compound	case	method	result
second transition state in the aqueous cleavage of the Ti-O bond of Ti(OSiH3)2(OH)-OSiH3 (a cluster model of a silicate of Ti) by H2O2 (keeping its O-O bond)	3 further explicit waters, etchant at 1 mol/L, a path on which the metal first binds the new group; at this point: 3 H transfers	ωB97M-V/SMD//B3LYP-D4	bond order (Wiberg) of the Ti–O linkage to the departing fragment 0.85; IAO charge on the central Ti atom 1.46 e; IAO charge q(O) of the leaving atom -0.89 e
first transition state in the aqueous cleavage of the Ti-O bond of Ti(OH)3-OTi(OH)3 (a cluster model of TiO2) by oxalic acid	3 further explicit waters, etchant at 1 mol/L, a path on which the metal first binds the new group; at this point: Ti-O forms	ωB97M-V/SMD//B3LYP-D4	bond order (Wiberg) of the Ti–O linkage to the departing fragment 0.89; IAO charge on the central Ti atom 1.50 e; IAO charge q(O) of the leaving atom -0.72 e; Wiberg bond index (WBI) for the incipient Ti–O bond 0.06
TS1 for Ti-O cleavage of Ti(OH)3-OTi(OH)3 (TiO2 cluster model) by aqueous F⁻	1 further explicit water, etchant at 1 mol/L, a path on which the metal first binds the new group; at this point: Ti-F forms	ωB97M-V/SMD//B3LYP-D4	bond order (Wiberg) of the Ti–O linkage to the departing fragment 0.90; IAO charge on the central Ti atom 1.51 e; IAO charge q(O) of the leaving atom -0.78 e; Wiberg bond index (WBI) for the incipient Ti–F bond 0.09
first saddle point on the reaction path for Ti–O bond rupture by H3PO4 in water-solvated TiF3-OTi(OH)3 (cluster model for TiO2)	3 further explicit waters, etchant at 1 mol/L, a path on which the metal first binds the new group; at this point: Ti-O forms	ωB97M-V/SMD//B3LYP-D4	bond order (Wiberg) of the Ti–O linkage to the departing fragment 0.97; IAO charge on the central Ti atom 1.64 e; IAO charge q(O) of the leaving atom -0.69 e; Wiberg bond index (WBI) for the incipient Ti–O bond 0.06